Computed values

Calculations on a Cl atom (bonded to Si of the surface) of reacted SiMeCl3 (split into CH3Cl2Si (on Si) and Cl (on Si)) on bare Si(100) p(2×2) surface with tilted dimers (adsorbate coverage of 0.85 per nm²) with r2SCAN+rVV10 (remark: other products may be lower) yield a Cl(adsorbate)-Si(surface) bond distance of 2.09 Å and a z coordinate relative to the highest non-hydrogen atom of the slab without adsorbate of 1.6 Å.

With scalar-relativistic CCSD(T), we obtain for an isolated neutral Al–Ca atom pair (vs. E_cm, classical scattering on the repulsive part of V(r), lowest state found) (remark: not checked against measurements) a diffusion cross-section Q⁽¹⁾ at E = 100 eV of 3.37 Å², a diffusion cross-section Q⁽¹⁾ at E = 300 eV of 1.75 Å² and a diffusion cross-section Q⁽¹⁾ at E = 1000 eV of 0.757 Å².